DFT results

With r²SCAN+rVV10, we obtain for a Br_O center in Zr3O (P6322) (1 in every 6 substituted) a DOS within ~0.4 eV of EF of 0.645 states/eV per atom.
Calculations on FeIn2Se4 (I-42m) with DFT-r2SCAN yield a DOS within ~0.4 eV of EF of 0.122 states/eV per atom, a spin polarization around the Fermi energy of -98.05 % and a maximum atom-resolved spin moment of 3.369 μB.
With r²SCAN+rVV10, we obtain for a Ru_Fe center in MnFeSi2 (P4/mmm) (1 in every 8 substituted) a DOS within ~0.4 eV of EF of 0.682 states/eV per atom.
With r²SCAN+SOC, we obtain for a W_Ge center in Hf5Ge3 (P63/mcm) (1 in every 12 substituted) a DOS within ~0.4 eV of EF of 0.539 states/eV per atom.
Calculations on FePd2Mn3Ni9 (Imm2) with DFT-r2SCAN yield a DOS within ~0.4 eV of EF of 0.668 states/eV per atom, a spin polarization around the Fermi energy of -52.25 %, a maximum atom-resolved spin moment of 3.751 μB and a mixing energy relative to FeMnNi3 and PdMnNi3 in the Imm2 structure of -5.91 meV/atom.
With DFT-PBEsol, we obtain for Ca2AgAl7 (P-4m2) a DOS within ~0.4 eV of EF of 0.269 states/eV per atom.
With r²SCAN+SOC, we obtain for a Cd_Cu center in Mg3Y3PdCuGa (P-6) (dopant: Cd, 16.7%) a DOS within ~0.4 eV of EF of 0.670 states/eV per atom.
Calculations on BaAg2GaSn (P4/nmm) with mBEEF yield a DOS within ~0.4 eV of EF of 0.450 states/eV per atom.